Calculations on orthorhombic CoSn2Ge in #64 with r2SCAN meta-GGA yield a net magnetic moment of 0.00 μB per atom.